Calculated properties

aqueous [Ru(C6H12NO4)(H2O)2]²⁺, octahedral, doublet, ligand bound by 2 alcohol OH, 1 amine N and 1 carboxyl O, protonated at coordinated alcohol O ×2; ligand, in any protonation state: bicinate
functional: ωB97M-V/SMD//B3LYP-D4 with no outer waters
intrinsic atomic orbital charge on Ru: 1.31 e
intrinsic atomic orbital charge on the bicinate ligand: 0.30 e
mean intrinsic atomic orbital charge per water ligand: 0.19 e
intrinsic atomic orbital charge on the most positive H: 0.449 e
spin population on Ru: 0.91